First-principles data

We ran r²SCAN on W2CrMn3 [R-3m] and found that its energy of formation is 0.2 eV per atom.